Computed values

When In3AsSe3 (Cm) is calculated with r2SCAN+rVV10, the root mean square displacement (RMSD) of In along the crystallographic a axis at 298 K is 0.127 angstrom, the rms displacement of In along the b axis at 298 K is 0.127 angstrom, the rms vibrational amplitude of indium in the c direction at 298 K is 0.130 angstrom, the root mean square displacement (RMSD) of As along the crystallographic a axis at 298 K is 0.113 angstrom, the rms displacement of As along the b axis at 298 K is 0.124 angstrom and the rms vibrational amplitude of arsenic in the c direction at 298 K is 0.116 angstrom.
We ran r2SCAN on Ca₅MnP₄ (Cm) and found that its root mean square displacement (RMSD) of P along the crystallographic a axis at 298 K is 0.101 angstrom, its rms displacement of P along the b axis at 298 K is 0.090 angstrom and its rms vibrational amplitude of phosphorus in the c direction at 298 K is 0.115 angstrom.
When IrNi₅ (Cmmm) is calculated with r2SCAN with spin–orbit coupling, the μ₀H_a is 17 T.
When BaSn2O3 (C2) is calculated with r2SCAN, the root mean square displacement (RMSD) of Ba along the crystallographic a axis at 298 K is 0.122 angstrom, the rms displacement of Ba along the b axis at 298 K is 0.134 angstrom, the rms vibrational amplitude of barium in the c direction at 298 K is 0.094 angstrom, the root mean square displacement (RMSD) of Sn along the crystallographic a axis at 298 K is 0.115 angstrom, the rms displacement of Sn along the b axis at 298 K is 0.108 angstrom and the rms vibrational amplitude of tin in the c direction at 298 K is 0.119 angstrom.
When CaNi₂O₁₀P₂ (Fddd) is calculated with r2SCAN+U, the electron occupation of the 3d subshell per nickel atom is 8.1, the occupied Ni 3d band centre relative to EF is -3.24 eV, the electron occupation of the 3p subshell per phosphorus atom is 1.0, the occupied P 3p band centre relative to EF is -5.34 eV, the electron occupation of the 2p subshell per oxygen atom is 4.9 and the occupied O 2p band centre relative to EF is -3.53 eV.
When AuBa₆Rh₂ (C2/m) is calculated with r2SCAN, the gold electric field gradient (Vzz) is -19.8 ×10²¹ V/m², the EFG asymmetry (Au) is 0.49, the modulus of the gold nuclear quadrupole coupling e²Qq/h is 262 MHz and the highest pure quadrupole resonance frequency of gold is 136 MHz.
We ran r2SCAN on KAu(IO3)4 (C2) and found that its root mean square displacement (RMSD) of K along the crystallographic a axis at 298 K is 0.144 angstrom, its rms displacement of K along the b axis at 298 K is 0.169 angstrom, its rms vibrational amplitude of potassium in the c direction at 298 K is 0.192 angstrom, its root mean square displacement (RMSD) of Au along the crystallographic a axis at 298 K is 0.096 angstrom, its rms displacement of Au along the b axis at 298 K is 0.103 angstrom and its rms vibrational amplitude of gold in the c direction at 298 K is 0.110 angstrom.
When the junction between InAlN (31.25% In) and AlGaN (25% Al) grown on GaN(101̄0) is calculated with HSE06 with spin–orbit coupling (remark: this method failed a lab check: barrier for holes), the valence band step from Al₀.₂₅Ga₀.₇₅N to In₀.₃₁₂₅Al₀.₆₈₇₅N is -0.047 eV.